We ran optB88-vdW on TaI3Br (C2/m) (remark: doubtful: it includes the strain energy of another functional's geometry) and found that its formation energy per atom is -0.9 eV per atom.
We ran PET-MAD-S 1.6 (machine-learned potential) on SbSeSi (P4/nmm) (remark: doubtful: it includes the strain energy of another functional's geometry) and found that its formation energy per atom is 0.3 eV per atom.
We ran r2SCAN meta-GGA on CeFeGa2 (Cmcm) and found that its formation energy per atom is -0.2 eV per atom.
When TiW2Al2 (P4/mbm) is calculated with r2SCAN meta-GGA, the formation energy per atom is -0.1 eV per atom.
When AgCs4O2RbSe (P4/mmm) is calculated with SevenNet-l3i5 (machine-learned potential), the formation energy per atom is -1.0 eV per atom.
When Al2Ru (P4/mmm) is calculated with OFR2, the formation energy per atom is -0.5 eV per atom.
We ran r2SCAN meta-GGA on Co4Pt5Zn (P4/mmm) and found that its formation energy per atom is -0.2 eV per atom.
When Mo2NbS3Se3 (P3m1) is calculated with SCAN (remark: doubtful: it includes the strain energy of another functional's geometry), the formation energy per atom is -0.9 eV per atom.